1. atomic H adsorbed on Si-terminated MnP-type RhSi(011) (axes b < a < c) precovered with 18.9 F per nm², 1.58 nm² surface supercell: rev-vdW-DF2 (remark: the surface itself rearranges; the layer rearranges into a lower form than its reference; an adsorbed state may be short-lived; may include a further rebuilding of the surface) d_min(H–Rh), adsorbate H to surface Rh 1.73 Å
2. shorted capacitor of wurtzite Al0.67Sc0.33N (0001) on Pt(111) and under Hf-ended HfN(111), 8 cation planes thick, ordered alloy with zigzag chains of the rarer cation, fcc Pt and rock-salt HfN strained to fit the film, abrupt single-domain model, polarized toward the top interface: r2SCAN+rVV10 (remark: not checked against measurements) fraction of the bulk out-of-plane polarization retained at the center of the film 92 %
3. oxidation of the Si-Si linkage in SiF₃-SiH₃ (a molecular model of silicon) in aqueous media with H₂SO₅ as the oxidant, 3 more explicit waters, c(etchant) = 1 mol/L, etchant preassembled, oxidation in multiple steps: PBE0-D3(BJ)/SMD//B3LYP-D4 (remark: this method missed its lab check) activation free energy at 25 °C (largest rise from the reactants or any earlier minimum) 62.5 kJ mol⁻¹, log10 of the pseudo-first-order Eyring rate constant per bond in s⁻¹ at 25 °C and 1 mol/L preassociated etchant 1.8
4. hydroxylated monoclinic HfO2(-111), with 2.3 terminal OH and 2.3 bridging OH per nm², Cr atom (bonded to 6 C) of intact adsorbed Cr(CO)6, coverage 0.76 per nm²: PBEsol ΔSCF on r2SCAN+rVV10 geometries (remark: its lab check passed, but had no case like this; its calibration, in a metal, may not carry over; a bond of the surface opens; less sure for a transition metal in a compound) EB(Cr 2p3/2) (adsorbate-free surface E_vac = 0, calibrated to one experimental line) 579.88 eV
5. V (Im-3m), Cl migration by the interstitial mechanism, under 1 bar of Cl2, as if the solution stayed dilute and no compound formed: r2SCAN + harmonic transition-state theory (remark: not checked against measurements; run without spin, though r2SCAN would give the crystal moments) log10 P (permeability in atoms/m/s, T = 100 °C) -2.4, log10 P (permeability in atoms/m/s, T = 400 °C) 6.5, log10 P (permeability in atoms/m/s, T = 800 °C) 10.6
6. c-Si, Li–Pt complex (Liᵢ–Pt_Si), charge -1, spin 1, about Cs symmetry, nucleus: Si with 4 Si at 2.35 to 2.37 Å, 3.7 Å from the atom with the most spin, mean of 2 alike: PBEsol on HSE06 geometries (remark: the ground state is unsure; sensitive to the k-mesh) Voronoi spin population of the atom 0.034 electrons
7. 4H-SiC, C–C complex (Cᵢ–Cᵢ), spin state with total moment 1 μB for defect charge +1 and 0 μB for defect charge 0: HSE06 + one-dimensional multiphonon theory (remark: from an extrapolated curve; such values missed their lab check badly, and real capture can be far faster) σp(T = 300 K) for direct multiphonon capture of a hole at a defect of charge 0 4.9e-16 cm², σp(T = 150 K) for direct multiphonon capture of a hole at a defect of charge 0 6.6e-16 cm², σp(T = 450 K) for direct multiphonon capture of a hole at a defect of charge 0 4.3e-16 cm², direct multiphonon hole capture coefficient at 300 K for the defect in charge state 0 4.5e-09 cm³/s, activation energy of the hole capture cross section near 300 K for charge state 0 -0.01 eV
8. hexagonal MoP (P6̄m2), vacancy-assisted Mn migration, substitutional on the P site, paired with V_P: PBEsol on r2SCAN geometries (remark: not checked against measurements; an upper bound; activation energies built on it missed their lab check) in-plane migration barrier, (001) plane 1.80 eV, Em (3D), upper bound 3.74 eV, highest transition-state energy among the impurity hops, referenced to the ground-state impurity–vacancy complex 0.66 eV